Computed values

At the r2SCAN level, LaAg3F6 in P21/c shows an average net Bader charge per Ag atom of 0.74 e, an average net Bader charge per La atom of 2.37 e and an average net Bader charge per F atom of -0.77 e.

At the r2SCAN+rVV10 level, Y2AlTe in Cmcm, #63 shows an average net Bader charge per Y atom of 1.54 e, an average net Bader charge per Al atom of -1.57 e and an average net Bader charge per Te atom of -1.51 e.

At the r2SCAN level, Li2MnSiS4 in Pna21, #33 shows an average net Bader charge per Li atom of 0.89 e, an average net Bader charge per Mn atom of 1.24 e, an average net Bader charge per Si atom of 2.71 e and an average net Bader charge per S atom of -1.43 e.

At the r2SCAN+rVV10 level, Na3PuSb2Te6 in C2/m, #12 shows an average net Bader charge per Na atom of 0.85 e, an average net Bader charge per Pu atom of 1.60 e, an average net Bader charge per Sb atom of 0.74 e and an average net Bader charge per Te atom of -0.94 e.

At the r2SCAN+U level, RbMnP2O7 in P21/c, #14 shows an average net Bader charge per Rb atom of 0.90 e, an average net Bader charge per Mn atom of 1.98 e, an average net Bader charge per P atom of 3.87 e and an average net Bader charge per O atom of -1.52 e.

According to r2SCAN, NaSr2IrO6 in P21/c, #14 has an average net Bader charge per Na atom of 0.87 e, an average net Bader charge per Sr atom of 1.64 e, an average net Bader charge per Ir atom of 2.42 e and an average net Bader charge per O atom of -1.10 e.

At the r2SCAN level, Li3CeBi2 in P-3m1, #164 shows an average net Bader charge per Li atom of 0.86 e, an average net Bader charge per Ce atom of 1.52 e and an average net Bader charge per Bi atom of -2.05 e.

According to r2SCAN+rVV10, RbIn2AcCl6 in R3 has an average net Bader charge per Rb atom of 0.86 e, an average net Bader charge per In atom of 0.78 e, an average net Bader charge per Ac atom of 2.25 e and an average net Bader charge per Cl atom of -0.78 e.

At the r2SCAN level, Ba3LaPt2O9 in C2/c, #15 shows an average net Bader charge per Ba atom of 1.61 e, an average net Bader charge per La atom of 2.08 e, an average net Bader charge per Pt atom of 1.64 e and an average net Bader charge per O atom of -1.13 e.

At the r2SCAN+rVV10 level, C14H12Ag2N2O4 in C2/c, #15 shows an average net Bader charge per Ag atom of 0.62 e, an average net Bader charge per C atom of 0.39 e, an average net Bader charge per O atom of -1.23 e, an average net Bader charge per N atom of -1.30 e and an average net Bader charge per H atom of 0.07 e.

At the r2SCAN level, Y6GeS4 in Cmcm, #63 shows an average net Bader charge per Y atom of 1.55 e, an average net Bader charge per Ge atom of -2.34 e and an average net Bader charge per S atom of -1.73 e.

According to r2SCAN+U, Tl3UBr6 in P21/c, #14 has an average net Bader charge per Tl atom of 0.72 e, an average net Bader charge per U atom of 2.02 e and an average net Bader charge per Br atom of -0.69 e.

According to r2SCAN, Sc2Ga3 in Cmcm, #63 has an average net Bader charge per Sc atom of 1.40 e and an average net Bader charge per Ga atom of -0.93 e.

According to r2SCAN, Sr2Rh4InGe3 in P-4m2, #115 has an average net Bader charge per Sr atom of 1.40 e, an average net Bader charge per Rh atom of -0.79 e, an average net Bader charge per In atom of 0.43 e and an average net Bader charge per Ge atom of -0.02 e.

At the r2SCAN+rVV10 level, SrHI in P4/nmm, #129 shows an average net Bader charge per Sr atom of 1.52 e, an average net Bader charge per H atom of -0.75 e and an average net Bader charge per I atom of -0.77 e.

At the r2SCAN+rVV10 level, C11H19Cl2FeN2PS in P-1, #2 shows an average net Bader charge per Cl atom of -0.69 e.

According to r2SCAN, Y6IrS4 in Cmcm, #63 has an average net Bader charge per Y atom of 1.63 e, an average net Bader charge per Ir atom of -3.13 e and an average net Bader charge per S atom of -1.67 e.

At the r2SCAN+rVV10 level, Ba3AlP3 in Pnma shows an average net Bader charge per Ba atom of 1.31 e, an average net Bader charge per Al atom of 1.95 e and an average net Bader charge per P atom of -1.96 e.

According to r2SCAN, Rb2SrMgH6 in Fm-3m has an average net Bader charge per Rb atom of 0.79 e, an average net Bader charge per Sr atom of 1.50 e, an average net Bader charge per Mg atom of 1.67 e and an average net Bader charge per H atom of -0.79 e.

According to r2SCAN, Zr2CuAu3Al2 in P3m1, #156 has an average net Bader charge per Zr atom of 1.73 e, an average net Bader charge per Cu atom of -0.79 e, an average net Bader charge per Au atom of -1.88 e and an average net Bader charge per Al atom of 1.48 e.

According to r2SCAN+U, Sr10Fe10O29 in Pmmm, #47 has an average net Bader charge per Sr atom of 1.63 e, an average net Bader charge per Fe atom of 1.93 e and an average net Bader charge per O atom of -1.23 e.

At the r2SCAN level, La11Pt4In9 in Cmmm, #65 shows an average net Bader charge per La atom of 1.32 e, an average net Bader charge per Pt atom of -1.64 e and an average net Bader charge per In atom of -0.88 e.

At the r2SCAN+rVV10 level, Al2SnOCl6 in P21/c shows an average net Bader charge per Al atom of 2.50 e, an average net Bader charge per Sn atom of 1.35 e, an average net Bader charge per O atom of -1.73 e and an average net Bader charge per Cl atom of -0.77 e.

At the r2SCAN level, Nb3RhIr2 in P4/mmm, #123 shows an average net Bader charge per Nb atom of 1.16 e, an average net Bader charge per Rh atom of -1.04 e and an average net Bader charge per Ir atom of -1.22 e.

At the r2SCAN+rVV10 level, K2CuP in Cmcm, #63 shows an average net Bader charge per K atom of 0.74 e, an average net Bader charge per Cu atom of -0.11 e and an average net Bader charge per P atom of -1.36 e.

According to r2SCAN, Ho2Au2Sn in P42/mnm has an average net Bader charge per Ho atom of 1.67 e, an average net Bader charge per Au atom of -1.45 e and an average net Bader charge per Sn atom of -0.44 e.

At the r2SCAN+rVV10 level, Cs2Sc2TiS6 in C2/m, #12 shows an average net Bader charge per Cs atom of 0.81 e, an average net Bader charge per Sc atom of 1.87 e, an average net Bader charge per Ti atom of 1.93 e and an average net Bader charge per S atom of -1.22 e.

According to r2SCAN, RhPd4Pt3 in Pmm2 has an average net Bader charge per Rh atom of 0.22 e, an average net Bader charge per Pd atom of 0.08 e and an average net Bader charge per Pt atom of -0.18 e.

According to r2SCAN+rVV10, C18H18N4O4 in P-1, #2 has an average net Bader charge per C atom of 0.15 e, an average net Bader charge per H atom of 0.06 e, an average net Bader charge per O atom of -0.50 e and an average net Bader charge per N atom of -0.44 e.

According to r2SCAN, MnRuIr6 in P-6m2 has an average net Bader charge per Mn atom of 1.01 e, an average net Bader charge per Ru atom of 0.37 e and an average net Bader charge per Ir atom of -0.23 e.

At the r2SCAN level, cubic BaBiO3 in Fm-3m, #225 shows an average net Bader charge per Ba atom of 1.62 e, an average net Bader charge per Bi atom of 2.28 e and an average net Bader charge per O atom of -1.30 e.

According to r2SCAN, Ni2PdGa3 in P4/mmm has an average net Bader charge per Ni atom of -0.35 e, an average net Bader charge per Pd atom of -0.54 e and an average net Bader charge per Ga atom of 0.41 e.